Computed values

crystal  symmetry  system  theory  remark  result
(Na, B)-codoped w-ZnO with Na on 4.17% and B on 4.17% of cation sites  -  stress-free, single Zn₄₄Na₂B₂O₄₈ special quasirandom structure, lowest-barrier path found without constraints for polarization reversal in 48 formula units  r²SCAN+rVV10  -  average volume per cation in the transition-state structure 23.36 Å3; c/a ratio at the saddle point 1.601; calculated bandgap energy (at the transition state) 1.26 eV
NH₂/NH-terminated β-Si₃N₄(0001) (6.0 NH₂ nm⁻², 6.0 NH nm⁻²)  -  band of the scissor of NH2 bonded to Si (3 modes per cell) at the reacting site before the step N-H* + RuCp2 → N-Ru(C5H5)* + CpH, slab model with a cell area of 1.5 nm²  HSE06-D3(BJ)  not checked against measurements  IR band intensity per simulation cell (electric field along the surface normal) 96 km/mol
In-Zn-O in the amorphous phase (In:Zn at. ratio 1:3)  -  Zn atom (with a share of the trapped electrons; neighbours O at 2.01, 2.02 and 2.05 Å; nearest metal In at 2.70 Å; 1.18 Å from the defect) at an O vacancy (charge 0; the missing O was bonded to 2 In and 1 Zn; nearest metals Zn at 1.2 Å, In at 1.9 Å, In at 2.1 Å, Zn at 3.2 Å and Zn at 3.4 Å)  r2SCAN  a learned potential made the glass  n_s(defect) − n_s(no defect) within the same atom's sphere 0.09
fluorinated m-HfO₂(1̄11) with 18.3 F/nm²  -  reaction Hf(SCH3)4* → Hf vacancy + Hf(SCH3)4(g) at a top Hf atom (originally bonded to 6 F; already out on the surface, 6.3 Å from its lattice site), 1.31 nm² supercell with the surface rebuilt  ωB97M-V//r²SCAN+rVV10  not checked against measurements; includes a rearrangement of the surface; the surface has many rebuilt forms, and lower ones may exist; the surface is metastable, as it has a lower form  desorption energy (E_des) of the etch product 3.85 eV
perovskite (SrZrO₃)_8 cell with 1 O missing and In occupying 2 of the Zr positions  -  minimum-energy configuration among those sampled, fully optimized, Pm symmetry, a ≤ b ≤ c in pseudocubic notation, monodomain, clamped-cell response at 0 K  PBEsol  not checked against measurements  a-axis large-signal dielectric constant κ for a ±1 MV/cm field swing 33.6; polarization change ΔP along a under an applied field of 1 MV/cm 2.89 μC/cm2; energy storage density at 1 MV/cm along the a axis 1.45 J/cm³
OH-terminated α-cristobalite SiO₂(101) with 4.9 single Si-OH groups per nm²  -  band of the bend of OH bonded to Si (mixed with the Si-O stretch of OH bonded to Si; one mode per cell) at the reacting site after the step O-H* + Ir(MeCp)(chd) → O-Ir(chd)* + MeCpH (chd = 1,3-cyclohexadiene), slab model with a cell area of 1.6 nm²  r²SCAN+rVV10  the product may have lower forms  proportion of the band due to the named motion 55 %
Ga-Zn-O in the amorphous phase (Ga:Zn at. ratio 1:5)  -  Zn atom (bonded to 4 O; 2.94 Å from the defect) at interstitial H (charge -1; as a hydroxyl; nearest metals Zn at 2.4 Å, Ga at 2.4 Å, Zn at 2.5 Å, Zn at 2.7 Å and Zn at 2.7 Å)  r2SCAN  such values missed their lab check; a learned potential made the glass; metals trap two of the electrons, and in HSE06 such forms are almost never as stable as charge +1; includes a lasting rearrangement of the glass  ⁶⁷Zn NMR quadrupolar coupling parameter C_Q 31.8 MHz; quadrupolar asymmetry 0.31
Al–acac bond scission (Al(acac)(CH₃)* → Al(CH₃)* + acac*) over Al/Ru-terminated RuAl(110)  -  acac: acetylacetonate  rev-vdW-DF2  this method missed its lab check; DFT didn't follow the whole path  E_TS − E_IS, with the adsorbed reactant as initial state 0.70 eV
single Ir impurity in organosilicate low-k glass (SiCOH) with one methyl group for each three Si  -  q = +1, midgap Fermi level, mean over the most stable site in each supercell  HSE06 on r²SCAN geometries  not checked against measurements; the glass is a bond-switching model  solution energy (atomic Ir reference) -2.14 eV
tetragonal germanium(IV) oxide  -  oxygen monovacancy (V_O), electrically neutral  r²SCAN + T-matrix  not checked against measurements; a lower structure may have been missed; this charge state may not be the stable one  ν_res, lowest resonant scattering frequency of phonons, sharp or broad, from phase shifts 3.1 THz
beta-Ga2O3  C2/m  Rh on Ga's site, on the Ga site with 6 O neighbours at a mean 2.00 Å, net spin 2 μB at charge +2 and 1 μB at charge +1  DD-r²SCAN  the host also self-traps holes; such values missed their lab check  E_em for hole capture at q = +1 (vertical, if radiative) 0.08 eV; E_abs for hole photoemission to the valence band from q = +2 (vertical) 1.61 eV
reaction 2 MoOCl4(g) + 3 H2(g) → Mo(s) + MoO2Cl2(g) + 6 HCl(g)  -  -  rev-vdW-DF2  this method missed its lab check, putting depositions too far uphill  ΔE_el for the reaction 1.09 eV; Δ_rG at 200 °C, p_i = 1 bar for every gas -0.42 eV; Δ_rG at 300 °C, p_i = 1 bar for every gas -0.74 eV; Δ_rG at 400 °C, p_i = 1 bar for every gas -1.04 eV
Sb_Si at the coincidence interface of tetragonal MoSi₂(110) with elemental Ru(0001)  -  solute replaces Si, solute–interface distance 3.4 Å, concentration 1 atom per 1.24 nm², surface meshes matched 7:19, azimuthal rotation 4.2°, epitaxial strains in Ru of 1.6% and 1.3%  r2SCAN  not checked against measurements; an idealized interface, with no sites tried inside the Ru  ΔE_seg from a substitutional site in bulk MoSi₂ (negative = attractive) -0.32 eV
amorphous In-Ga-Zn-O (In:Ga:Zn = 1:1:4)  -  O atom (bonded to 1 In and 3 Zn; 3.45 Å from the defect) at an O vacancy holding one H (charge -1; as H on metal; the missing O was bonded to 1 In and 2 Zn; nearest metals Zn at 1.6 Å, Zn at 1.8 Å, In at 1.8 Å, Zn at 2.8 Å and In at 2.9 Å)  r2SCAN  not checked against measurements; a learned potential made the glass; metals trap two of the electrons, and in HSE06 such forms are almost never as stable as charge +1; without the cell's charged background, about 0.2 eV higher per unit of positive charge; with the core hole its sign may differ  initial-state O 1s core-level binding energy shift relative to the O average in the defect-free film -0.19 eV; ΔE_B(O 1s, initial state) with respect to the same site in the defect-free cell -0.11 eV
non-crystalline SiC hydrogenated to 42 at.% H (cell formula Si₄₀C₄₄H₆₀)  -  reaction Si-CH3 + H2S → Si-SH + CH4 of one molecule with one Si-CH3 bond, at one 1.85 Å bond picked for a low transition state, with the attacked Si bonded to 4 C, and the leaving C to 3 H and 1 Si at angles of 105°, 111° and 116° to the bond, with the molecule beside it, before it reacts  r²SCAN+rVV10  the glass is a bond-switching model  attacked-Si Bader charge 2.77 e; partial charge (Bader) on the leaving C -0.77 e; AIM charge on the sulfur atom from the reactant molecule 0.04 e; AIM charge on the hydrogen atom being transferred -0.02 e
gaseous PdF(hfac)  -  name: fluoro(hexafluoroacetylacetonato)palladium  r²SCAN-D4//ωB97X-D3(BJ)  not checked against measurements; this method's vertical and adiabatic electronic energies are in an impossible order, so at least one is poor  vertical ionization potential 9.57 eV; adiabatic IE 9.64 eV